DFT results

1. Ti$_{3}$Zn$_{2}$N$_{2}$ (P$\bar{3}$m1, trigonal), (0001) face: r2SCAN surface formation energy 1.36 J m-2
2. T′-La$_{2}$CuO$_{4}$ (I4/mmm, tetragonal): r2SCAN+U compression modulus 139 GPa [experiment: La2CuO4 (orthorhombic, Cmce): bulk modulus 135 GPa (powder, neutron diffraction)]
3. SnP$_{2}$N$_{4}$ (Pna2$_{1}$, orthorhombic), (110) face: r2SCAN+rVV10 surface formation energy 1.18 J m-2
4. Zr$_{2}$Rh$_{2}$N (P$\bar{3}$m1, trigonal), (01$\bar{1}$2) face: r2SCAN surface formation energy 1.40 J m-2
5. PrCoGe (P4/nmm, tetragonal), (001) face, spin polarisation off: r2SCAN workfunction 2.36 eV
6. C14 Laves phase KAu$_{2}$, (0001) face, a different cut: r2SCAN surface formation energy 0.44 J m-2
7. cubic Cu2Se (Fm-3m): r2SCAN heat of formation -0.03 eV atom⁻¹ [experiment: formation enthalpy -55 kJ/mol (α cubic)]
8. TlCo3S5 (P21/m): HSE06 calculated direct gap E$_{g}$^dir 1.39 eV, calculated band gap in the presence of spin-orbit coupling 0.87 eV
9. Cu$_{2}$Ge$_{2}$WSe$_{4}$S$_{4}$ (P$\bar{4}$2m, tetragonal), V$_{Cu}^{×}$ center: r2SCAN change in total cell magnetization due to one vacancy 0.00 μ_B
10. karrooite (MgTi2O5) (Cmcm): PBEsol G-modulus 74 GPa, Young's modulus E 195 GPa [experiment: Young's modulus 250 GPa (298 K)]
11. SnSb2Te (R3m): r2SCAN+rVV10 G-modulus 23 GPa, Young's modulus E 56 GPa
12. Ca$_{3}$Mn$_{2}$O$_{5}$ (R$\bar{3}$m, rhombohedral): HSE06 largest local moment 4.33 μ_B, spontaneous magnetization 0.00 T, E(lowest non-FM order) − E(FM) -14 meV per magnetic atom
13. ζ-Cu$_{10}$Sb$_{3}$: r2SCAN atomic volume 14.2 Å^3/atom
14. PbCdZn4BeIn8Se20 (I-4): r2SCAN+rVV10 crystallographic density D$_{x}$ 5.52 g/cm³, energy relative to competing phases 46 meV atom⁻¹, cohesive energy E$_{c}$ 3.26 eV atom⁻¹
15. Rh$_{3}$Au$_{2}$Al$_{4}$ (I4/mmm, tetragonal): r2SCAN atomic volume 14.3 Å^3/atom
16. In$_{4}$Al$_{2}$O$_{9}$ (Cmcm, orthorhombic): r2SCAN net spin moment 0.00 μ_B/atom